Computed values

1. triclinic PbSc11Ga4O24 (#1): HSE06 magnetic moment 0.00 μB per atom
2. monoclinic Ti20V3O48 (#8): r²SCAN+U magnetic moment 0.00 μB per atom